First-principles data

HSE06@PBE gives CaK2C2O6 (space group R-3m, no. 166) (-1.5% biaxial strain in the (0001) plane) a calculated lowest direct band-gap energy E_dir of 6.152 eV.
HSE06@PBE predicts that GaInSe2 (space group R3m, no. 160) (+2% biaxial strain in the (0001) plane, other dimensions held) has a calculated energy gap of 0.36 eV.
DFT-PBEsol gives Ga3P2As (space group Imm2, no. 44) (on the lattice of In3P2As) a bulk modulus B of 21 GPa.
GW (G0W0@PBE) predicts that wurtzite magnesium telluride (space group P6_3mc, no. 186) (+4.5% biaxial strain in the (10-10) plane, other dimensions held) has a calculated energy gap of 3.14 eV. When unstrained MgTe (β, wurtzite, P63mc) is measured, the band gap is 3.49 eV (direct).